{"compound": "Ca2 La1 Nb1 O6", "space_group": "#146", "method": "r²SCAN", "density [g/cm³]": 4.86, "energy above competing phases [meV/atom]": 15, "cohesive energy [eV/atom]": 6.50}
{"compound": "TlBiO2", "space_group": "P2/c", "method": "r²SCAN", "density [g/cm³]": 8.62, "energy above competing phases [meV/atom]": 17, "cohesive energy [eV/atom]": 3.57}